Calculated properties

1. Ca2ZrTiO6 (P4/mmm), on the lattice of Pb2ZrTiO6: r2SCAN+rVV10 bulk modulus 151 GPa
2. Tl2Te5 (I4/m): MACE-MPA-0 (machine-learned potential) (remark: without LO-TO splitting) highest zone-center phonon 135 cm-1